DFT results

LAK on r2SCAN geometries predicts that an O atom (bonded to 2 In, 1 Ga and 1 Zn; 3.05 Å from the defect) at an O vacancy holding one H (charge -1; as H on metal; the missing O was bonded to 2 Ga and 1 Zn; nearest metals Ga at 1.4 Å, Ga at 1.4 Å, Zn at 1.9 Å, Ga at 3.8 Å and In at 3.8 Å) in amorphous InGaZnO4 with a low mass density of 5.24 g cm⁻³ (remark: such values missed their lab check; a learned potential made the glass; metals trap two of the electrons, and in HSE06 such forms are almost never as stable as charge +1) has a C_Q(¹⁷O) of -2.31 MHz.